Computed values

We ran RPBE on N diffusion along the Σ5 (001) twist grain boundary in bcc Mo (remark: the same calculation in r2SCAN missed its lab check) and found that its interstitial N migration energy along [310] is 1.57 eV and its interstitial N migration energy along [-130] is 1.57 eV.
We ran PBEsol on intergranular nitrogen diffusion along the Σ3(111)[1-10] symmetrical tilt boundary in fcc iridium (remark: the same calculation in r2SCAN missed its lab check) and found that its interstitial N migration energy along [1-10] is 1.90 eV and its interstitial N migration energy along [11-2] is 1.90 eV.